* RbICl in P-1, (100) surface, 13.7 Å film: SevenNet-0 (machine-learned potential) E$_{surf}$ 0.13 J/m²
* CdZn$_3$S$_3$Te in Cm, #8, bismuth on the sulfur site (Bi$_{\mathrm{S}}$) (site 3 of 3), 1/12 substitution: r2SCAN+D3(BJ) energy of substitution 2.96 eV